Calculated properties

| formula | system | theory | shortest C-Co distance (adsorbate C, surface Co) [Å] | shortest C-Al distance (adsorbate C, surface Al) [Å] | shortest N-Al distance (adsorbate N, surface Al) [Å] | shortest N-Co distance (adsorbate N, surface Co) [Å] | adsorbate C–H bond length [Å] | adsorbate C–N bond length [Å] |
|---|---|---|---|---|---|---|---|---|
| HCN on Al/Co-terminated CoAl(110) with 3.3 preadsorbed AlCl per nm² | supercell area of 0.91 nm² | rev-vdW-DF2 | 2.02 | 2.17 | 1.85 | 1.99 | 1.10 | 1.31 |